sublimation 1/2 Ti2(C8H13O3)2(OiPr)6(s) → TiC17H34O6(g) (C8H13O3 has SMILES CC([O-])=CC(=O)OC(C)(C)C), molecular crystal, SG P-1, 2 f.u./primitive cell, hypothetical packing modeled on the Zr analog by rev-vdW-DF2 (remark: this method missed its lab check on differences between like compounds; this functional's sublimation energies depend on the pseudopotentials) -> sublimation energy excluding zero-point and thermal contributions 135.9 kJ/mol, Δ_subH at 298 K (approximated by static Δ_subE − 2RT) 130.9 kJ/mol
sublimation Al2(C7H16NO)2(tBu)4(s) → Al2(C7H16NO)2(tBu)4(g) (C7H16NO has SMILES CC(C)(C)NCCC[O-]), molecular crystal (hypothetical), prototype: Ga analogue, space group: C2/c, f.u. per primitive cell: 4, disorder: approximated by an ordered model by r2SCAN-D4//rev-vdW-DF2 (remark: the same calculation in rev-vdW-DF2 missed its lab check on differences between like compounds) -> sublimation energy excluding zero-point and thermal contributions 163.3 kJ/mol, Δ_subH at 298 K (approximated by static Δ_subE − 2RT) 158.3 kJ/mol, D4 vdW part of the vibrationless sublimation energy 115.6 kJ/mol
sublimation Al2(C6H14NO)2(tBu)4(s) → Al2(C6H14NO)2(tBu)4(g) (C6H14NO has SMILES CC(C)(C)NCC[O-]), molecular crystal, SG P21/c, 2 f.u./primitive cell, hypothetical packing modeled on the Ga analog by PBE0-D4//rev-vdW-DF2 (remark: the same calculation in rev-vdW-DF2 missed its lab check on differences between like compounds) -> sublimation energy excluding zero-point and thermal contributions 130.3 kJ/mol, Δ_subH at 298 K (approximated by static Δ_subE − 2RT) 125.3 kJ/mol, D4 vdW part of the vibrationless sublimation energy 154.0 kJ/mol
solid Cr(C4H7)(C5H5)(CO)2 (C4H7 has SMILES C=C([CH2-])C), molecular crystal, space group P21/c, 4 formula units per primitive cell by PBE0-D4//rev-vdW-DF2 (remark: the same calculation in rev-vdW-DF2 missed its lab check on differences between like compounds) -> sublimation energy excluding zero-point and thermal contributions 89.2 kJ/mol, ΔH_subl at T = 298 K 83.0 kJ/mol, D4 vdW part of the vibrationless sublimation energy 84.4 kJ/mol